{"compound": "orthorhombic SnGeO4", "space_group": "Cmmm, orthorhombic", "system": "ε_[010] = -1.2%, uniaxial", "method": "r2SCAN", "remark": "without LO-TO splitting", "maximum zone-center phonon frequency (no LO-TO splitting) [1/cm]": 824}
{"compound": "monoclinic LaLuSe3", "space_group": "P21/m, monoclinic", "method": "MACE-MPA-0+D3(BJ) (machine-learned potential)", "remark": "doubtful: it relaxed to a cell whose proportions differ from the given one's by over 8%; without LO-TO splitting", "maximum zone-center phonon frequency (no LO-TO splitting) [1/cm]": 209}
{"compound": "rhombohedral AgMg", "space_group": "R-3m, rhombohedral", "method": "EAM (force field)", "remark": "doubtful: it relaxed to a cell whose proportions differ from the given one's by over 8%; without LO-TO splitting", "maximum zone-center phonon frequency (no LO-TO splitting) [1/cm]": 243}
{"compound": "trigonal AuIn2", "space_group": "P-3m1, trigonal", "method": "PBEsol", "remark": "without LO-TO splitting", "maximum zone-center phonon frequency (no LO-TO splitting) [1/cm]": 144}